DFT results

| formula | space group | case | method | E_f [eV atom⁻¹] |
|---|---|---|---|---|
| Cs2HgHfO4 | P4/mmm | - | r2SCAN meta-GGA | -2.05 |
| Mg₅Cu₃Al | C222 | - | r2SCAN meta-GGA | -0.10 |
| K3Cu2F7 | I4/mmm | - | r2SCAN meta-GGA | -2.47 |
| LuV₂Ga₄ | I4/mmm | - | r2SCAN meta-GGA | -0.50 |
| CsTcBr₃ | Pm3̄m | - | HSE06 hybrid DFT | -1.03 |
| 4H-BaMnO₃ | - | - | r2SCAN+U | -2.53 |
| Ba4Nb2O9 | P-3m1 | - | HSE06 hybrid DFT | -2.94 |
| SrRu₂O₆ | P3̄1m | - | GGA-PBE | -1.48 |
| SrCa₅Sn₃ | P3m1 | - | r2SCAN meta-GGA | -0.74 |
| Sr2MgSb2 | Cmc21 | no spin | GGA-PBE | -0.94 |
| Ba₂MnTcO₆ | Pmn2₁ | - | r2SCAN+U | -2.46 |
| KMg(CO₃)(HCO₃) | P1 | - | r2SCAN meta-GGA | -1.82 |
| tetragonal TlInSe2 | I4/mcm | - | rev-vdW-DF2 | -0.52 |
| BaFeTeO₆ | C222₁ | - | r2SCAN+U | -1.83 |
| LiDyS₂ | R3̄m | - | r2SCAN meta-GGA | -2.13 |
| Fe3IrSb8 | P2/m | - | r2SCAN meta-GGA | -0.03 |